DFT results

## MnTi$_2$Si$_2$ (space group Immm)
r2SCAN results
electrons per atom (filled shells, Ti 3d): 3.0
band centre from the Fermi level (filled shells, Ti 3d): -1.64 eV
electrons per atom (filled shells, Mn 3d): 5.8
band centre from the Fermi level (filled shells, Mn 3d): -2.66 eV
electrons per atom (filled shells, Si 3p): 3.1
band centre from the Fermi level (filled shells, Si 3p): -3.68 eV